First-principles data

Hf<sub>2</sub>Zr<sub>2</sub>SnS<sub>10</sub> (R-3m, #166) / PBEsol / calculated density 5.422 g/cc / avg. NN distance r<sub>NN</sub> 2.576 Å / lattice parameter a 4.582 Å / cell length c 49.45 Å / mean bond length between the S site and its 4 nearest neighbours 2.691 Å